Crystal  System  Theory  Remark  Result
splitting of surface-bound PO into adsorbed oxygen and phosphorus atoms on Mo(321)  -  harmonic transition-state theory on rev-vdW-DF2  this method missed its lab check on barriers  log₁₀ of the forward rate constant k<sub>f</sub> (s⁻¹) at 200 °C 12.8; log₁₀ of the forward rate constant k<sub>f</sub> (s⁻¹) at 300 °C 12.8; log₁₀ of the forward rate constant k<sub>f</sub> (s⁻¹) at 400 °C 12.8; log10 of the reverse rate constant in s⁻¹ at 300 °C, per site at unit coverages 0.3
the reaction CH3C(CH2)C(CH3)CH3* → dmbd* + H* on Ru(0001)  dmbd: 2,3-dimethylbutadiene  harmonic transition-state theory on rev-vdW-DF2  this method missed its lab check on barriers  log₁₀ of the forward rate constant k<sub>f</sub> (s⁻¹) at 200 °C 11.4; log₁₀ of the forward rate constant k<sub>f</sub> (s⁻¹) at 300 °C 11.6; log₁₀ of the forward rate constant k<sub>f</sub> (s⁻¹) at 400 °C 11.8; log10 of the reverse rate constant in s⁻¹ at 300 °C, per site at unit coverages 5.0
reaction CH<sub>3</sub>NC(CH<sub>3</sub>)NC* + O* → CH<sub>2</sub>NC(CH<sub>3</sub>)NC* + OH* on the Ir(111) surface  -  harmonic transition-state theory on r2SCAN+rVV10//rev-vdW-DF2  the same calculation in rev-vdW-DF2 missed its lab check on barriers  lg(k<sub>f</sub>/s⁻¹) at 200 °C, site-normalised, unit coverages 1.1; lg(k<sub>f</sub>/s⁻¹) at 300 °C, site-normalised, unit coverages 3.1; lg(k<sub>f</sub>/s⁻¹) at 400 °C, site-normalised, unit coverages 4.5; log10 of the reverse rate constant in s⁻¹ at 300 °C, per site at unit coverages 1.4
dissociation of adsorbed WO<sub>2</sub>F into adsorbed WOF and O on W(110)  -  harmonic transition-state theory on r2SCAN+rVV10//rev-vdW-DF2  the same calculation in rev-vdW-DF2 missed its lab check on barriers  log₁₀ of the forward rate constant k<sub>f</sub> (s⁻¹) at 200 °C 12.3; log₁₀ of the forward rate constant k<sub>f</sub> (s⁻¹) at 300 °C 12.4; log₁₀ of the forward rate constant k<sub>f</sub> (s⁻¹) at 400 °C 12.5; log10 of the reverse rate constant in s⁻¹ at 300 °C, per site at unit coverages 5.9
the reaction CHC* → C2* + H* on Ni/Si-terminated NiSi(111)  -  harmonic transition-state theory on RPBE//rev-vdW-DF2  the surface itself rearranges  log₁₀ of the forward rate constant k<sub>f</sub> (s⁻¹) at 200 °C 2.8; log₁₀ of the forward rate constant k<sub>f</sub> (s⁻¹) at 300 °C 4.7; log₁₀ of the forward rate constant k<sub>f</sub> (s⁻¹) at 400 °C 6.0; log10 of the reverse rate constant in s⁻¹ at 300 °C, per site at unit coverages 4.3
splitting of SiCl<sub>2</sub>CH<sub>3</sub>* into CH<sub>3</sub>* and SiCl<sub>2</sub>* on the CoSi<sub>2</sub>(111) surface with silicon as the outermost layer  -  harmonic transition-state theory on rev-vdW-DF2  this method missed its lab check on barriers  log₁₀ of the forward rate constant k<sub>f</sub> (s⁻¹) at 200 °C 3.2; log₁₀ of the forward rate constant k<sub>f</sub> (s⁻¹) at 300 °C 4.8; log₁₀ of the forward rate constant k<sub>f</sub> (s⁻¹) at 400 °C 5.9; log10 of the reverse rate constant in s⁻¹ at 300 °C, per site at unit coverages 5.9
reaction of adsorbed N,N'-dimethylacetamidinate with adsorbed CH<sub>3</sub>CH<sub>2</sub>OH to give adsorbed N,N'-dimethylacetamidine and adsorbed CH<sub>3</sub>CH<sub>2</sub>O on Rh(111)  HMe-amd: N,N'-dimethylacetamidine, Me-amd: N,N'-dimethylacetamidinate  harmonic transition-state theory on rev-vdW-DF2  this method missed its lab check on barriers  lg(k<sub>f</sub>/s⁻¹) at 200 °C, site-normalised, unit coverages 9.8; lg(k<sub>f</sub>/s⁻¹) at 300 °C, site-normalised, unit coverages 9.9; lg(k<sub>f</sub>/s⁻¹) at 400 °C, site-normalised, unit coverages 9.9; log10 of the reverse rate constant in s⁻¹ at 300 °C, per site at unit coverages 10.6
the reaction CH3N(CH)CH3* → CH3N(C)CH3* + H* on Cu(111)  -  harmonic transition-state theory on optB88-vdW//rev-vdW-DF2  the same calculation in rev-vdW-DF2 missed its lab check on barriers  log₁₀ of the forward rate constant k<sub>f</sub> (s⁻¹) at 200 °C 6.6; log₁₀ of the forward rate constant k<sub>f</sub> (s⁻¹) at 300 °C 7.7; log₁₀ of the forward rate constant k<sub>f</sub> (s⁻¹) at 400 °C 8.5; log10 of the reverse rate constant in s⁻¹ at 300 °C, per site at unit coverages 6.9
the reaction RhI2* → RhI* + I* on Al/Rh-terminated RhAl(110)  -  harmonic transition-state theory on rev-vdW-DF2  this method missed its lab check on barriers  log₁₀ of the forward rate constant k<sub>f</sub> (s⁻¹) at 200 °C 6.6; log₁₀ of the forward rate constant k<sub>f</sub> (s⁻¹) at 300 °C 7.6; log₁₀ of the forward rate constant k<sub>f</sub> (s⁻¹) at 400 °C 8.4; log10 of the reverse rate constant in s⁻¹ at 300 °C, per site at unit coverages 9.8
PF<sub>3</sub>(a) → PF<sub>2</sub>(a) + F(a) on CoAl(110)-Al/Co  -  harmonic transition-state theory on optB88-vdW//rev-vdW-DF2  the same calculation in rev-vdW-DF2 missed its lab check on barriers  log₁₀ of the forward rate constant k<sub>f</sub> (s⁻¹) at 200 °C 5.5; log₁₀ of the forward rate constant k<sub>f</sub> (s⁻¹) at 300 °C 6.8; log₁₀ of the forward rate constant k<sub>f</sub> (s⁻¹) at 400 °C 7.8; log10 of the reverse rate constant in s⁻¹ at 300 °C, per site at unit coverages 2.8; log10 of the reaction probability per incident gas molecule at 300 °C 0.0
reaction H2* + Cl* → HCl* + H* on Si/Ti-terminated C54-TiSi2(131) (axes a < b < c)  -  harmonic transition-state theory on rev-vdW-DF2  this method missed its lab check on barriers; freeing the products takes more than this barrier; a reactant or product has no intact minimum  lg(k<sub>f</sub>/s⁻¹) at 200 °C, site-normalised, unit coverages -4.0; lg(k<sub>f</sub>/s⁻¹) at 300 °C, site-normalised, unit coverages -1.3; lg(k<sub>f</sub>/s⁻¹) at 400 °C, site-normalised, unit coverages 0.6
the reaction Ni(Cp)* → Ni* + (Cp)* on Al/Ni-terminated NiAl(110) precovered with 2.4 Ni(Cp) per nm²  1.64 nm² cell  harmonic transition-state theory on optB88-vdW//rev-vdW-DF2  the same calculation in rev-vdW-DF2 missed its lab check on clean surfaces' barriers; the barrier may be too high, as the path starts above the reactants' lowest state; the saddle has no imaginary mode on a rigid slab; a lower path may have been missed; DFT didn't follow the whole path  log₁₀ of the forward rate constant k<sub>f</sub> (s⁻¹) at 200 °C -1.3; log₁₀ of the forward rate constant k<sub>f</sub> (s⁻¹) at 300 °C 1.2; log₁₀ of the forward rate constant k<sub>f</sub> (s⁻¹) at 400 °C 3.0; log10 of the reverse rate constant in s⁻¹ at 300 °C, per site at unit coverages 8.5